{"formula": "loss of F⁻ from gaseous GeF(OH)⁻ to give Ge(OH)", "xc": "ωB97M-V//ωB97X-D3(BJ)", "remark": "not checked against measurements", "energy change on dissociation at 0 K [eV]": 2.69}
{"formula": "the gas-phase dissociation SiF3(OiPr)⁻ → SiF2(OiPr)⁻ + F", "xc": "ωB97M-V//ωB97X-D3(BJ)", "remark": "not checked against measurements; the ion is at best metastable; a dipole-bound anion wouldn't show in this basis", "energy change on dissociation at 0 K [eV]": 4.15}
{"formula": "gas-phase dissociation ZnCl2(thf)⁺ → ZnCl2 + THF⁺", "case": "thf: tetrahydrofuran", "xc": "ωB97M-V//ωB97X-D3(BJ)", "remark": "not checked against measurements", "energy change on dissociation at 0 K [eV]": 0.20}
{"formula": "gas-phase dissociation MoCp(NH2)2⁻ → MoCp(NH2) + NH2⁻", "xc": "ωB97M-V//ωB97X-D3(BJ)", "remark": "not checked against measurements; a ground state's spin is unsure", "energy change on dissociation at 0 K [eV]": 2.99}
{"formula": "the gas-phase dissociation ZrF4(OMe2)⁺ (in loosely held pieces) → ZrF4⁺ + Me2O", "xc": "ωB97M-V//ωB97X-D3(BJ)", "remark": "not checked against measurements", "energy change on dissociation at 0 K [eV]": 4.36}
{"formula": "gas-phase dissociation Ta(O)Me3⁻ → Ta(O)Me2 + CH3⁻", "xc": "ωB97M-V//ωB97X-D3(BJ)", "remark": "not checked against measurements", "energy change on dissociation at 0 K [eV]": 3.71}
{"formula": "gas-phase dissociation ZnMe(OPh)⁻ → Zn(OPh) + CH3⁻", "xc": "ωB97M-V//ωB97X-D3(BJ)", "remark": "not checked against measurements", "energy change on dissociation at 0 K [eV]": 3.47}
{"formula": "gas-phase dissociation Mn(allyl)⁺ → Mn + allyl⁺", "xc": "ωB97M-V//ωB97X-D3(BJ)", "remark": "not checked against measurements", "energy change on dissociation at 0 K [eV]": 2.25}
{"formula": "gas-phase dissociation InF3(NHMe2)⁻ → InF3⁻ + HNMe2", "xc": "ωB97M-V//ωB97X-D3(BJ)", "remark": "not checked against measurements", "energy change on dissociation at 0 K [eV]": 0.41}
{"formula": "the gas-phase dissociation Ru(chd)(CO)⁺ → Ru(CO)⁺ + chd", "case": "chd: 1,3-cyclohexadiene", "xc": "ωB97M-V//ωB97X-D3(BJ)", "remark": "not checked against measurements; far from the other functionals", "energy change on dissociation at 0 K [eV]": 3.28}
{"formula": "unimolecular gas-phase decomposition of the rearranged FeH2 monocation to FeH⁺ + H", "xc": "ωB97M-V//ωB97X-D3(BJ)", "remark": "not checked against measurements", "energy change on dissociation at 0 K [eV]": 2.73}
{"formula": "the gas-phase dissociation AlMeCl⁺ → AlMe + Cl⁺", "xc": "ωB97M-V//ωB97X-D3(BJ)", "remark": "not checked against measurements", "energy change on dissociation at 0 K [eV]": 9.67}
{"formula": "the gas-phase dissociation Ni(CO)2(SMe2)⁺ → Ni(CO)2⁺ + Me2S", "xc": "ωB97M-V//ωB97X-D3(BJ)", "remark": "not checked against measurements; far from the other functionals; the double hybrid and the other functionals disagree", "energy change on dissociation at 0 K [eV]": 1.74}
{"formula": "gas-phase dissociation TMDSO⁺ → (CH3)2SiHOSiH(CH2)CH3 + H⁺", "case": "parent molecule: 1,1,3,3-tetramethyldisiloxane", "xc": "ωB97M-V//ωB97X-D3(BJ)", "remark": "not checked against measurements", "energy change on dissociation at 0 K [eV]": 8.38}
{"formula": "gas-phase dissociation Rh(hfac)(CO)2⁺ → Rh(hfac)(CO)⁺ + CO", "case": "hfac: hexafluoroacetylacetonato", "xc": "ωB97M-V//ωB97X-D3(BJ)", "remark": "not checked against measurements", "energy change on dissociation at 0 K [eV]": 1.70}
{"formula": "the gas-phase dissociation SnH3(OSiMe3)⁺ → SnH3⁺ + OSiMe3", "xc": "ωB97M-V//ωB97X-D3(BJ)", "remark": "not checked against measurements", "energy change on dissociation at 0 K [eV]": 2.73}
{"formula": "gas-phase dissociation Zr(SiH3)(OMe)3⁻ → Zr(SiH3)(OMe)2⁻ + OCH3", "xc": "ωB97M-V//ωB97X-D3(BJ)", "remark": "not checked against measurements; a ground state's spin is unsure", "energy change on dissociation at 0 K [eV]": 4.57}
{"formula": "OsO2⁺ formation from gaseous OsO3⁺ by neutral loss of O", "xc": "ωB97M-V//ωB97X-D3(BJ)", "remark": "not checked against measurements; spin-contaminated", "energy change on dissociation at 0 K [eV]": 4.60}
{"formula": "anion fragmentation (GeO(OH)⁻ → GeO + OH⁻, gas phase)", "xc": "ωB97M-V//ωB97X-D3(BJ)", "remark": "not checked against measurements", "energy change on dissociation at 0 K [eV]": 2.88}
{"formula": "gas-phase dissociation GaMe2I⁻ → GaMe2 + I⁻", "xc": "ωB97M-V//ωB97X-D3(BJ)", "remark": "not checked against measurements", "energy change on dissociation at 0 K [eV]": 1.07}
{"formula": "the gas-phase dissociation POI2⁺ → PI2 + O⁺", "xc": "ωB97M-V//ωB97X-D3(BJ)", "remark": "not checked against measurements", "energy change on dissociation at 0 K [eV]": 10.41}
{"formula": "RuI2⁺ formation from gaseous RuOI2⁺ by neutral loss of O", "xc": "ωB97M-V//ωB97X-D3(BJ)", "remark": "not checked against measurements; a ground state's spin is unsure", "energy change on dissociation at 0 K [eV]": 4.20}
{"formula": "loss of PH3 from gas-phase Ru(CO)2(PH3)⁺ to form Ru(CO)2⁺", "xc": "ωB97M-V//ωB97X-D3(BJ)", "remark": "not checked against measurements; unsure, as CCSD(T) disagrees", "energy change on dissociation at 0 K [eV]": 1.98}
{"formula": "gas-phase fragmentation of the Ir(SiH3)(CO)⁻ anion to Ir(SiH3)⁻ and neutral CO", "xc": "ωB97M-V//ωB97X-D3(BJ)", "remark": "not checked against measurements; includes a large, rough spin-orbit shift", "energy change on dissociation at 0 K [eV]": 2.59}